Calculated properties

Q: What does r2SCAN+rVV10 give for a 5-atom manganese nucleus on the clean InP(110) surface (lowest heaped or upright form) (remark: an atom lies within the surface; the heaped form may be barely stable, or a saddle)?
A: The shortest Mn-Mn distance within the cluster is 2.80 Å, the shortest distance to a surface P atom is 2.42 Å, the net Bader charge on the cluster is 3.18 e, the net Hirshfeld spin moment on the cluster is 4.8 μB and the adhesion energy against the free cluster frozen in this shape (positive if bound) is 8.80 eV.